| Crystal | Case | Theory | Remark | Change in mean electron barrier of both interfaces on polarization reversal (P_up − P_down) [eV] | Energy difference between the two polarisation directions (upward minus downward) [J m⁻²] |
|---|---|---|---|---|---|
| zero-bias MIM junction of FE Hf0.5Zr0.5O2(111) (Pca2_1) with Ru(0001) on both sides | 6 cation planes thick, ordered alloy, hcp Ru strained to fit the film, single domain, polarization counted from cubic fluorite, with Ga in place of all the outermost cations and 1/2 O removed for each outermost cation at its top interface | RPBE on r2SCAN+rVV10 geometries | not checked against measurements; an interface reacted | 0.16 | -0.57 |